DFT results

crystal, space group, system, lab value, theory, result
In3Al2P5, R3m, -1% biaxial strain in the (11-20) plane, -, DFT (LDA), conduction-band effective mass 0.38 m₀
Fe1 Ir3, "Pm-3m, cubic", +0.8% uniaxial strain along [001], -, PBEsol+SOC, DOS near E_F (about ±0.4 eV) 1.094 states/eV per atom; largest on-site spin moment 2.240 μ_B; maximum absolute local orbital moment 0.105 μ_B
wurtzite HgS, P63mc, -, "HgS (cinnabar, P3121): longitudinal speed of sound = 2.4 km/s, transverse speed of sound = 1.27 km/s", rev-vdW-DF2, "shear modulus (VRH average) 12.85 GPa; E_VRH 35.73 GPa; relative total energy (P3221 phase taken as zero) 31.47 meV per atom; Poisson's ratio from the Hill-averaged bulk and shear moduli 0.390; longitudinal acoustic velocity (polycrystalline average) 3.121 km s⁻¹; speed of sound (shear waves, polycrystal) 1.326 km s⁻¹"
Al1 As1 In4 P4, "R3m, rhombohedral", -1% biaxial strain in the (11-20) plane, -, DFT (PBEsol), directionally averaged hole effective mass (harmonic mean) 0.148 m₀; strain energy per atom 2.082 meV per atom; avg. in-plane stress (+ = tension) -1.329 GPa